Q: What does GGA-PBEsol give for Sr5Ga9 [C2/m]?
A: The density of states N(E) averaged over approximately EF ± 0.4 eV is 0.384 states/eV per atom.

Q: What does r2SCAN+SOC give for Zn substituting for In in Hf6RuIn2 [P-62m] (1 in 6)?
A: The density of states N(E) averaged over approximately EF ± 0.4 eV is 0.981 states/eV per atom.

Task: estimate the MS-B86bl result for substitutional O on the N site in Sr3MgN [Pm-3m] (1 in 8).
Answer: density of states N(E) averaged over approximately EF ± 0.4 eV 0.749 states/eV per atom

Task: estimate the HSE result for Y3BiTe2 [C2/m].
Answer: density of states N(E) averaged over approximately EF ± 0.4 eV 0.424 states/eV per atom

Task: estimate the r²SCAN result for HfTiAu2 [C2/m].
Answer: density of states N(E) averaged over approximately EF ± 0.4 eV 0.588 states/eV per atom, spin polarisation in the vicinity of the Fermi level 21.03 %, isotropic shear modulus μ (Hill approximation) 48.25 GPa, VRH Young's modulus 130.6 GPa, maximum local spin moment 1.222 Bohr magnetons and ΔH_mix relative to TiAu (Pmma) and HfAu (Pmma) -40.06 meV per atom

Q: What does GGA-PBEsol give for Cd substituting for Mg in MgRh3B [C2] (1 in 6)?
A: The density of states N(E) averaged over approximately EF ± 0.4 eV is 0.652 states/eV per atom.

Task: estimate the HSE result for substitutional Zn on the Fe site in Hf5FeSb2 [C2/c] (1 in 4).
Answer: density of states N(E) averaged over approximately EF ± 0.4 eV 0.589 states/eV per atom

Task: estimate the r²SCAN result for Sc3Zn2In [P4/mmm].
Answer: density of states N(E) averaged over approximately EF ± 0.4 eV 0.655 states/eV per atom

Q: What does GGA-PBEsol give for Ni substituting for Mn in Heusler Co2MnGa [Fm-3m] (1 in 8)?
A: The density of states N(E) averaged over approximately EF ± 0.4 eV is 0.727 states/eV per atom, the spin polarisation in the vicinity of the Fermi level is 42.18 %, the total spin magnetic moment of the cell is 31.36 Bohr magnetons and the maximum local spin moment is 2.670 Bohr magnetons.

Q: What does r²SCAN give for a neutral Ti vacancy in LaTiAlGe2 [I-4m2] (25-atom cell)?
A: The density of states N(E) averaged over approximately EF ± 0.4 eV is 0.602 states/eV per atom.

Q: What does r2SCAN+SOC give for substitutional Cd on the Au site in Ca4AuAg2In [R-3m] (1 in 4)?
A: The density of states N(E) averaged over approximately EF ± 0.4 eV is 0.551 states/eV per atom.

Q: What does HSE give for substitutional Re on the Mn site in G-phase MnAl12 (1 in 4)?
A: The density of states N(E) averaged over approximately EF ± 0.4 eV is 0.222 states/eV per atom.